When Hf3Zr2N5 in R-3m (+2% biaxial strain in the (0001) plane, other dimensions held) is calculated with PET-MAD-S 1.6 (machine-learned potential), the elastic strain energy is 14.18 meV/atom and the mean in-plane normal stress in the tension-positive convention is 9.225 GPa.

When In2NP in R3m (-1% biaxial strain in the (0001) plane) is calculated with PET-OMAD-S (machine-learned potential), the elastic strain energy is 1.880 meV/atom and the mean in-plane normal stress in the tension-positive convention is -1.531 GPa.

When C1 Si3 in R3m ((0001) biaxial strain, ε = +2.4%) is calculated with MACE-MPA-0 (machine-learned potential), the elastic strain energy is 5.858 meV/atom and the mean in-plane normal stress in the tension-positive convention is 2.648 GPa.

We ran PET-OMat-S (machine-learned potential) on IrNi7Si8 in Cm (+2% biaxial strain in the (001) plane) and found that its elastic strain energy is 8.015 meV/atom and its mean in-plane normal stress in the tension-positive convention is 4.952 GPa.

When Co1 Ga4 Th1 in Cmcm (uniaxial strain ∥ [001]: -4.5%) is calculated with PBEsol, the elastic strain energy is 13.38 meV/atom and the uniaxial tensile stress (negative in compression) is -5.819 GPa.

When SnGeS3Se in Ima2 (-1.5% biaxial strain in the (001) plane) is calculated with PBEsol, the elastic strain energy is 3.132 meV/atom and the mean in-plane normal stress in the tension-positive convention is -1.495 GPa.

We ran r2SCAN on Be1 O4 Te1 in I-4 (+5.4% shear deformation between [100] and [001]) and found that its elastic strain energy is 2.656 meV/atom and its tangential stress is 1.077 GPa.

We ran MACE-MPA-0 (machine-learned potential) on Mo1 Si8 Ta2 W1 in Cmm2 (under biaxial strain of -3% in the (100) plane, other dimensions fixed) and found that its elastic strain energy is 56.97 meV/atom and its mean in-plane normal stress in the tension-positive convention is -23.71 GPa.

We ran HSE06 on O6 Pb1 Sr1 Ti2 in Imm2 (uniaxial strain ∥ [001]: +3%) (remark: doubtful: it includes the strain energy of another functional's geometry) and found that its elastic strain energy is 6.164 meV/atom.

When C1 N3 Nb2 V2 in Imm2 (uniaxial strain ∥ [001]: +3%) is calculated with PET-MAD-S 1.6 (machine-learned potential), the elastic strain energy is 13.55 meV/atom and the uniaxial tensile stress (negative in compression) is 14.47 GPa.

When PbZrO3 (lead zirconium oxide) in Amm2 ((001) biaxial strain, ε = -2%) is calculated with PET-OMat-S (machine-learned potential), the elastic strain energy is 9.467 meV/atom and the mean in-plane normal stress in the tension-positive convention is -5.058 GPa.

We ran SevenNet-l3i5 (machine-learned potential) on Co1 Ni2 Ru1 in Cc (uniaxial strain ∥ [100]: +1.2%) and found that its elastic strain energy is 1.174 meV/atom and its uniaxial tensile stress (negative in compression) is 2.653 GPa.

We ran PBEsol+U on S1 Se1 Zn2 in P-4m2 (under uniaxial strain of +2.4% in the [001] direction, other dimensions fixed) and found that its elastic strain energy is 2.233 meV/atom and its uniaxial tensile stress (negative in compression) is 2.314 GPa.

We ran GFN1-xTB (tight binding) on Ge1 Si1 in P3m1 ((0001) biaxial strain, ε = -0.75%) and found that its elastic strain energy is 1.333 meV/atom and its mean in-plane normal stress in the tension-positive convention is -1.235 GPa.

We ran r2SCAN on hcp Co in P63/mmc (+1.6% biaxial strain in the (0001) plane) (remark: doubtful) and found that its elastic strain energy is 7.917 meV/atom.

When MgZnO2 in P-4m2 (+3.6% shear strain between [110] and [001]) is calculated with PET-OMat-S (machine-learned potential), the elastic strain energy is 3.480 meV/atom and the tangential stress is 2.545 GPa.

We ran CHGNet 0.3.0+D3(BJ) (machine-learned potential) on Ge1 O8 Sn3 in C2/m ((001) biaxial strain, ε = +2%) and found that its elastic strain energy is 4.714 meV/atom and its mean in-plane normal stress in the tension-positive convention is 3.199 GPa.

We ran revTPSS on Be1 Si1 Zr1 in P63/mmc ((10-10) biaxial strain, ε = +0.75%) and found that its elastic strain energy is 1.502 meV/atom and its mean in-plane normal stress in the tension-positive convention is 2.356 GPa.

When Ta2V3CN4 in P3m1 (+2.4% biaxial strain in the (10-10) plane, other dimensions held) is calculated with PET-OMat-S (machine-learned potential), the elastic strain energy is 27.65 meV/atom and the mean in-plane normal stress in the tension-positive convention is 17.76 GPa.

We ran GFN1-xTB (tight binding) on In6SbAs2P3 in P31m (-1% biaxial strain in the (0001) plane) and found that its elastic strain energy is 1.744 meV/atom and its mean in-plane normal stress in the tension-positive convention is -0.988 GPa.

When rock-salt AgCl in Fm-3m (+1.6% uniaxial strain along [001], other dimensions held) is calculated with GFN1-xTB (tight binding), the elastic strain energy is 1.715 meV/atom and the uniaxial tensile stress (negative in compression) is 1.525 GPa.

We ran Tersoff (force field) on Ge1 Si5 in Cm ((001) biaxial strain, ε = -1.2%) and found that its elastic strain energy is 3.090 meV/atom and its mean in-plane normal stress in the tension-positive convention is -1.856 GPa.

When InGaAsSb in R3m (+1.5% uniaxial strain along [11-20]) is calculated with r²SCAN+rVV10, the elastic strain energy is 1.573 meV/atom and the uniaxial tensile stress (negative in compression) is 1.200 GPa.

When ZrTiO4 (zirconium titanate) in Cmmm (uniaxial strain ∥ [001]: +0.75%) is calculated with PET-MAD-S 1.6+D3(BJ) (machine-learned potential), the elastic strain energy is 0.668 meV/atom and the uniaxial tensile stress (negative in compression) is 2.571 GPa.

When Ge5 Si4 Sn1 in I-4m2 (under biaxial strain of +3% in the (001) plane, other dimensions fixed) is calculated with PET-OMAD-S (machine-learned potential), the elastic strain energy is 18.57 meV/atom and the mean in-plane normal stress in the tension-positive convention is 4.127 GPa.

When perovskite barium tin oxide (uniaxial strain ∥ [001]: -1%) is calculated with rigid-ion Morse (force field), the elastic strain energy is 0.975 meV/atom and the uniaxial tensile stress (negative in compression) is -2.254 GPa.

We ran SevenNet-l3i5 (machine-learned potential) on Nb2 O8 Ta1 Ti1 in Pm ((010) biaxial strain, ε = -0.8%) and found that its elastic strain energy is 1.398 meV/atom and its mean in-plane normal stress in the tension-positive convention is -2.329 GPa.

When a 2D sheet of Sb2 Sn1 Te4 (isotropic in-plane strain of +1.5%) is calculated with PBE, the elastic strain energy is 3.168 meV/atom and the mean in-plane 2D stress (positive = tensile) is 1.388 N/m.

When a 2D sheet of S3 Se1 W2 (-0.5% in-plane uniaxial strain perpendicular to the shortest lattice vector) is calculated with CHGNet 0.3.0+D3(BJ) (machine-learned potential), the elastic strain energy is 0.165 meV/atom and the in-plane uniaxial stress (+ tensile, − compressive) is -0.344 N/m.

When NaBiTi2O6 (NBT) in P4mm ((001) biaxial strain, ε = +0.5%) is calculated with PW91, the elastic strain energy is 0.197 meV/atom and the mean in-plane normal stress in the tension-positive convention is 0.445 GPa.

We ran PBEsol on a 2D sheet of Mo1 Se3 Te1 W1 (uniaxial strain of +1.5% parallel to the shortest primitive vector) and found that its elastic strain energy is 2.255 meV/atom and its in-plane uniaxial stress (+ tensile, − compressive) is 1.582 N/m.

When Al2 O6 Pb1 Zr1 in Imm2 ((010) biaxial strain, ε = -3%) is calculated with SevenNet-l3i5 (machine-learned potential), the elastic strain energy is 17.28 meV/atom and the mean in-plane normal stress in the tension-positive convention is -8.627 GPa.